Calculated properties

HfRh4Zn2In (P4/mmm)
functional: r2SCAN
5d orbital population per Hf atom (occupied states): 2.9
occupied Hf 5d band centre relative to E_F: -3.18 eV
4d orbital population per Rh atom (occupied states): 8.5
occupied Rh 4d band centre relative to E_F: -2.47 eV
3d orbital population per Zn atom (occupied states): 10
occupied Zn 3d band centre relative to E_F: -7.08 eV

SrMg5Ni2 (Immm)
functional: r2SCAN
3d orbital population per Ni atom (occupied states): 9.2
occupied Ni 3d band centre relative to E_F: -1.43 eV

La3CoCu2 (Pnma)
functional: r2SCAN
3d orbital population per Cu atom (occupied states): 9.7
occupied Cu 3d band centre relative to E_F: -3.21 eV

In3Sn2Bi2 (Immm)
functional: r2SCAN+rVV10
5s orbital population per In atom (occupied states): 1.5
occupied In 5s band centre relative to E_F: -4.37 eV
5p orbital population per In atom (occupied states): 1.5
5s orbital population per Sn atom (occupied states): 1.6
occupied Sn 5s band centre relative to E_F: -6.59 eV
5p orbital population per Sn atom (occupied states): 2.3

Ba2AlIr3O12 (R-3m)
functional: r2SCAN
5p orbital population per Ba atom (occupied states): 5.9
occupied Ba 5p band centre relative to E_F: -12.56 eV
3p orbital population per Al atom (occupied states): 0.6
occupied Al 3p band centre relative to E_F: -5.57 eV
5d orbital population per Ir atom (occupied states): 6.1
occupied Ir 5d band centre relative to E_F: -4.96 eV

La4GaAl3 (Pmm2)
functional: r2SCAN
4p orbital population per Ga atom (occupied states): 2.3
occupied Ga 4p band centre relative to E_F: -1.48 eV
3p orbital population per Al atom (occupied states): 2.2
occupied Al 3p band centre relative to E_F: -1.40 eV

CrRh3 (P63/mmc)
functional: r2SCAN
3d orbital population per Cr atom (occupied states): 4.9
occupied Cr 3d band centre relative to E_F: -2.37 eV
4d orbital population per Rh atom (occupied states): 8.2
occupied Rh 4d band centre relative to E_F: -3.18 eV

GdCo2In (Pmma)
functional: r2SCAN
5s orbital population per In atom (occupied states): 1.2
occupied In 5s band centre relative to E_F: -6.10 eV
5p orbital population per In atom (occupied states): 2.3
occupied In 5p band centre relative to E_F: -2.65 eV